First-principles data

[HSE06] Ge4 N4 O1 S1 [Cm]: calculated band-gap energy = 4.15 eV
[r2SCAN] H1 Na1 Sb2 Sr3 [Immm], (100) surface, 11.8 Å film: calculated band-gap energy = 0.00 eV
[rVV10] Ge7 Sn1 Te4 [Cm]: calculated band-gap energy = 0.00 eV
[HSE06] pseudobrookite-type Sc₂TiO₅, (001) surface, 15.0 Å film: calculated band-gap energy = 4.84 eV
[LDA] Ag1 In1 S4 Sb1 [Imma]: calculated band-gap energy = 0.00 eV
[HSE06] CaInBr3, (010) film, about 14 Å thick: calculated band-gap energy = 3.41 eV
[HISS] CdHgZnSe3 [Cm]: calculated band-gap energy = 1.43 eV
[PBEsol] Fe1 Li1 O6 Pb2 [C2/c], (010) surface, 7.9 Å film (remark: not the ground state): calculated band-gap energy = 0.00 eV
[rev-vdW-DF2] Al1 Ga1 Sb2 [Pca2₁], (100) surface, 15.0 Å film: calculated band-gap energy = 0.20 eV
[HISS+SOC] Cs1 K1 O1 [C2/m]: calculated band-gap energy = 2.19 eV
[HSE12] BiSeI [P21/m], sheet, 2 layers: calculated band-gap energy = 2.27 eV; vs experiment: bulk BiSeI (Pnma): optical gap 1.32 eV (light polarised E perpendicular to c)
[HSE06] La3 Ru1 Sn1, slab model of the (010) surface, about 7 Å thick (on the ordered crystal's own axes), with Lu for the outermost La: calculated band-gap energy = 0.00 eV